Calculated properties

SrCaIr4Ge4 in Cmmm, orthorhombic by PET-OMat-S (machine-learned potential) (remark: without LO-TO splitting) -> top zone-centre optical mode 259 1/cm
ZrRhAl2 in P4/mmm by DFT (LDA) -> E_f -0.65 eV per atom
ordered Ta0.5Nb2.5N5 in Cm, monoclinic by DFT-r2SCAN -> electron effective mass m* 0.45 m_e
La2Cd4Zn2GaSn in C222, orthorhombic by HSE03 (remark: without LO-TO splitting) -> top zone-centre optical mode 192 1/cm
Sc6O in P-31m, trigonal, at 1 GPa by MACE-MPA-0 (machine-learned potential) -> volume 20.4 Å³/atom
LiLuC2O6 in R-3, rhombohedral by DFT-PBEsol -> volume 10.4 Å³/atom
LaRu in P63/mmc by MACE-MPA-0 (machine-learned potential) -> E_f -0.12 eV per atom
Mg3PbSe4 in I-42m, tetragonal by rMS-RPBEl -> E_f -0.99 eV per atom
LaNi3ZnAl in P2/m, monoclinic by r2SCAN+SOC -> calculated band-gap energy 0.00 eV
LiYSSe in R3m, rhombohedral by DFT (LDA) -> harmonic mean of the directional hole effective masses 0.743 m_e
rock salt ZnO in Fm-3m, cubic, +0.75% uniaxial strain along [001] by PET-OMat-S+D3(BJ) (machine-learned potential) -> mean phonon thermal conductivity κph at a temperature of 300 K 7.709 W/m·K, phonon thermal conductivity perpendicular to the c-axis at 300 K 8.044 W/m·K, lattice thermal conductivity κL along c at 300 K 7.040 W/m·K, directionally averaged lattice thermal conductivity at 300 K without isotope scattering 7.792 W/m·K [experimental value: unstrained ZnO (P63mc): thermal conductivity = 60 W/(m K), thermal conductivity = 54 W/(m K) (single crystal, along c, 300 K); unstrained ZnO (wurtzite, P63mc): thermal conductivity = 60 W/(m K) (in the basal plane)]
ordered Ba0.5Ca0.5F2 in I4_1/amd, tetragonal by DFT-r2SCAN -> volume 16.5 Å³/atom
Fe2CoSi in C2/m, monoclinic by PET-OMat-S (machine-learned potential) -> volume 11.2 Å³/atom
Mg2SnSiAs4 in I-4, tetragonal by DFT-PBEsol -> electron effective mass m* 0.10 m_e
Rb2InLaS4 in P2/m by DFT-r2SCAN -> ⟨d⟩ from the La site to its 6 NNs 2.888 Å
RbKPtF6 in P312, trigonal by DFT-HSE06 -> calculated band-gap energy 5.15 eV